Rh2CoPtAl4 (R-3m) / r2SCAN (remark: doubtful) / energy of formation: -0.97 eV/atom
tetragonal ZrTa$_2$Fe$_3$ (P4/mmm), -1.2% (001) biaxial strain / PBEsol / volume: 14.2 Å³/atom
orthorhombic KTlCdSnTe$_4$ (I222) / revTPSS / volume: 33.0 Å³/atom
orthorhombic Ca$_5$Ga$_2$P$_4$ (Cmce), at p = 2 GPa / PET-OMat-S (machine-learned potential) / volume: 26.0 Å³/atom
orthorhombic YTaIr$_2$Sb$_2$ (Pmn2$_1$) / mBEEF / mean electron mass: 0.67 m_e
cubic HfCrRuAl (F$\bar{4}$3m), +0.8% (111) biaxial strain / HSE06 / calculated band gap: 0.46 eV
triclinic Cd$_2$Hg$_4$Se$_3$S$_3$ (P1) / M06-SX / calculated band gap: 0.77 eV
monoclinic Bi$_4$As$_4$Se$_8$TeS$_3$ (Pm) / rev-vdW-DF2 (remark: doubtful: the gap is so narrow that the bands may be inverted) / hole mass (harmonic mean over directions): 0.236 m_e
cubic Cs$_2$TlAlCl$_6$ (Fm$\bar{3}$m) / vdW-DF2 / calculated smallest direct gap: 3.949 eV
monoclinic WTaMoCo$_5$ (Cm) / PET-OMat-S (machine-learned potential) / lowest optical phonon at the zone centre (negative if imaginary): 81.72 cm⁻¹
monoclinic Co$_5$B$_2$ (C2/c) / LDA / density of states within about 0.4 eV of the Fermi level: 1.145 states/eV per atom / spin polarisation near the Fermi level: -45.83 % / largest spin moment on one atom: 1.071 μB
chalcopyrite silver aluminum selenide (I$\bar{4}$2d) / r2SCAN (remark: doubtful: it includes the strain energy of another functional's geometry) / energy of formation: -0.73 eV/atom
orthorhombic Hf$_4$Ga$_3$Al (Pmm2) / optB86b-vdW (remark: doubtful: it includes the strain energy of another functional's geometry) / energy of formation: -0.49 eV/atom
tetragonal Li$_2$BeSnSe$_4$ (I$\bar{4}$) / PBEsol / hole mass (harmonic mean over directions): 0.498 m_e
rhombohedral In$_5$BAlP$_7$ (R3m) / r2SCAN / volume: 23.0 Å³/atom
trigonal Mn$_3$Hg$_3$S$_4$Te$_2$ (P3m1) / MACE-MPA-0 (machine-learned potential) (remark: without LO-TO splitting) / top optical phonon: 256 cm-1